Calculated properties

A neutral Ta vacancy defect (6-fold site) in monoclinic C5SiTa4Zr2 (Pm) (24 atoms per supercell, pure elements as reference) was studied in GGA-PBEsol, where its energy of formation equals 5.50 eV.